Computed values

| Formula | Space group | Method | Total magnetic moment per atom [μB/atom] |
|---|---|---|---|
| Sr3Fe2SnO9 | P-3m1 | rMS-RPBEl | 0.5 |